First-principles data

According to r2SCAN, monoclinic CsCrP₂S₇ (C2) has a hydrostatic pressure coefficient of the energy gap of 11.6 meV/GPa, a calculated slope of Eg versus the natural logarithm of volume of -0.15 eV, a logarithmic volume derivative of the magnetic moment of 0.06 and a bulk modulus of 13.2 GPa. At the r²SCAN+rVV10 level, orthorhombic PbS₂O₃ (Pbca) shows a hydrostatic pressure coefficient of the energy gap of 16.7 meV/GPa, a calculated slope of Eg versus the natural logarithm of volume of -0.71 eV, a calculated aV (lowest direct gap) of -0.39 eV and a bulk modulus of 42.6 GPa. At the r2SCAN level, rhombohedral Sr₆Rh₅O₁₅ (R32) shows a hydrostatic pressure coefficient of the energy gap of 11.4 meV/GPa, a calculated slope of Eg versus the natural logarithm of volume of -1.10 eV, a calculated aV (lowest direct gap) of -1.21 eV, a logarithmic volume derivative of the magnetic moment of 4.28 and a bulk modulus of 96.6 GPa. At the r²SCAN+rVV10 level, triclinic C₁₃H₂₃N₃O₃ (P1) shows a hydrostatic pressure coefficient of the energy gap of -39.0 meV/GPa, a calculated slope of Eg versus the natural logarithm of volume of 0.50 eV, a calculated aV (lowest direct gap) of 0.36 eV and a bulk modulus of 12.8 GPa. At the r²SCAN+U level, rhombohedral CaFeTi(PO₄)₃ (R3c) shows a hydrostatic pressure coefficient of the energy gap of 31.4 meV/GPa, a calculated slope of Eg versus the natural logarithm of volume of -4.25 eV, a calculated aV (lowest direct gap) of -4.25 eV, a logarithmic volume derivative of the magnetic moment of 0.02 and a bulk modulus of 135 GPa. At the r²SCAN+rVV10 level, orthorhombic Ba₂As₂S₅ (Pca2₁) shows a hydrostatic pressure coefficient of the energy gap of -63.5 meV/GPa, a calculated slope of Eg versus the natural logarithm of volume of 1.97 eV, a calculated aV (lowest direct gap) of 1.97 eV and a bulk modulus of 31.0 GPa. At the r2SCAN level, rhombohedral KH₃Cl₄ (R-3c) shows a hydrostatic pressure coefficient of the energy gap of 224 meV/GPa, a calculated slope of Eg versus the natural logarithm of volume of -2.69 eV, a calculated aV (lowest direct gap) of -2.78 eV and a bulk modulus of 12.0 GPa. At the r²SCAN+rVV10 level, hexagonal arsenic pentafluoride (AsF₅) (P6₃/mmc) shows a hydrostatic pressure coefficient of the energy gap of -25.2 meV/GPa, a calculated slope of Eg versus the natural logarithm of volume of 0.40 eV, a calculated aV (lowest direct gap) of 0.40 eV and a bulk modulus of 15.8 GPa. According to r2SCAN, orthorhombic calcium erbium sulfide (CaEr₂S₄) (Pnma) (remark: 4f levels left out) has a hydrostatic pressure coefficient of the energy gap of -47.8 meV/GPa, a calculated slope of Eg versus the natural logarithm of volume of 3.34 eV, a calculated aV (lowest direct gap) of 3.34 eV and a bulk modulus of 69.7 GPa. At the r2SCAN level, BiHfSbO6 (P-31c) shows a hydrostatic pressure coefficient of the energy gap of -8.6 meV/GPa, a calculated slope of Eg versus the natural logarithm of volume of 1.16 eV, a calculated aV (lowest direct gap) of 1.16 eV and a bulk modulus of 136 GPa. According to r²SCAN+rVV10, tetragonal Sr₂Ca₂As₂O (I4/mmm) has a hydrostatic pressure coefficient of the energy gap of -26.0 meV/GPa, a calculated slope of Eg versus the natural logarithm of volume of 1.53 eV, a calculated aV (lowest direct gap) of 1.86 eV and a bulk modulus of 58.9 GPa. According to r²SCAN+U, tetragonal BaTi₈O₁₆ (I-4) has a hydrostatic pressure coefficient of the energy gap of -9.0 meV/GPa, a calculated slope of Eg versus the natural logarithm of volume of 1.26 eV, a logarithmic volume derivative of the magnetic moment of 0.17 and a bulk modulus of 139 GPa. At the r2SCAN level, tetragonal Mg₂ZnAsN (P4/mmm) shows a hydrostatic pressure coefficient of the energy gap of 17.5 meV/GPa, a calculated slope of Eg versus the natural logarithm of volume of -1.78 eV, a calculated aV (lowest direct gap) of -3.96 eV and a bulk modulus of 102 GPa. At the r²SCAN+rVV10 level, monoclinic K₃Ag₃Ta₂Se₈ (C2/c) shows a hydrostatic pressure coefficient of the energy gap of -47.9 meV/GPa, a calculated slope of Eg versus the natural logarithm of volume of 0.92 eV, a calculated aV (lowest direct gap) of 0.92 eV and a bulk modulus of 19.1 GPa. At the r2SCAN level, monoclinic Mg₂Te₃O₈ (C2/c) shows a hydrostatic pressure coefficient of the energy gap of -66.3 meV/GPa, a calculated slope of Eg versus the natural logarithm of volume of 3.33 eV and a bulk modulus of 50.3 GPa. According to r2SCAN, orthorhombic Th₂S₅ (Pbcn) has a hydrostatic pressure coefficient of the energy gap of -21.1 meV/GPa, a calculated slope of Eg versus the natural logarithm of volume of 2.15 eV, a calculated aV (lowest direct gap) of 2.06 eV and a bulk modulus of 102 GPa.